DFT results

r²SCAN run on tetragonal ScHfCu2 (P4/mmm) finished: electronic density of states near the Fermi level (within about 0.2 eV) = 0.948 states/eV per atom
GGA-PBEsol run on Ga3V3N8 (Pm), neutral V vacancy (site 1 of 3), 28-atom cell finished: net magnetic moment of the simulation cell (spin only) = 0.929 μ_B, maximum spin magnetic moment on a single atom = 0.231 μ_B
GGA-PBE run on rhombohedral InGaO3 (R32), neutral Ga vacancy defect, pure-element reservoirs, 40-atom supercell (remark: doubtful: it includes the strain energy of another functional's geometry) finished: formation enthalpy = 9.07 eV
GGA-PBEsol run on SnS2 (Fd-3m) finished: formation energy per atom = -0.45 eV atom⁻¹; vs experiment: SnS2 (P-3m1): formation enthalpy = -40 kcal/mol, or -0.578 eV/atom (298 K)
HSE06@PBE run on BiSbSe2Te, neutral Se vacancy defect (next to 2 Bi and 1 Sb) in a sheet, 20-site supercell finished: calculated maximum gap around the Fermi energy = 0.660 eV, calculated HOMO-LUMO gap = 0.660 eV
GGA-PBEsol run on tetragonal HfTiNbN3 (I4mm) finished: a-axis lattice constant = 3.095 Å, c lattice constant = 13.18 Å, calculated density = 9.504 g cm⁻³, mean distance to the closest neighbouring atom = 2.125 Å, min. internuclear distance = 2.097 Å
GGA-PBE run on rutile VO2 (P42/mnm), (100) surface, 9.2 Å film finished: electronic density of states near the Fermi level (within about 0.2 eV) = 0.402 states/eV per atom, spin polarisation of the electronic states near the Fermi level = 97.72 %, maximum spin magnetic moment on a single atom = 1.074 μ_B
SevenNet-0 (machine-learned potential) run on monoclinic HfTiSi2 (P21/m) finished: cell volume per atom = 16.2 Å³ per atom